Q: What does rev-vdW-DF2 with spin-orbit coupling give for double-layer MoSSe with AbA BcB stacking order and S-terminated outer surfaces (planes S, Mo, Se, Se, Mo, S) (biaxially strained by +2%, stacking written from the bottom layer up, anion sites capitalized) (remark: not checked against measurements)?
A: The splitting of the top two valence bands at K is 57 meV and the mean electrostatic potential at the upper layer's atoms minus the lower's is -45.6 mV.